Computed values

CrIr₂Rh (space group No. 40), (100)-oriented surface, 8.5-Å-thick slab by r²SCAN+rVV10 (remark: doubtful) → density of states within about 0.2 eV of the Fermi level 1.031 states/eV per atom, spin polarisation near the Fermi level 25.39 %, largest spin moment on one atom 3.213 μB
Ca₂RhN₂ (space group No. 139), (001)-oriented surface, 6.1-Å-thick slab by v2-sregTM → density of states within about 0.2 eV of the Fermi level 0.857 states/eV per atom
Rb₂PdSe₂ (space group No. 71) by r²SCAN → bulk modulus 30 GPa
UPb₂TeO₈ (space group No. 14), neutral Pb vacancy defect, supercell size: 24 atoms by GGA-PBEsol → mean outward shift of the defect site's first shell of neighbours 0.145 Å, largest shift of a host atom 0.581 Å
NaGeBiTe₃ (space group No. 156), neutral Bi vacancy defect, supercell size: 24 atoms by HSE06 → calculated widest gap near the Fermi level 1.014 eV, calculated gap between filled and empty levels 0.000 eV, largest spin moment on one atom 0.150 μB
ordered Hf₁.₅Zr₀.₅CN (space group No. 12), neutral C vacancy defect, supercell size: 32 atoms by r²SCAN+D3(BJ) → density of states within about 0.4 eV of the Fermi level 0.236 states/eV per atom
ordered MoSSe₀.₅Te₀.₅ (space group No. 6), sheet, 1 ML by HSE06+BSE → binding energy of the lowest direct exciton 0.484 eV, energy of the lowest bright exciton 1.361 eV
In₈P₇N (space group No. 156) by MACE-MPA-0+D3(BJ) (machine-learned potential) → volume 24.1 Å³/atom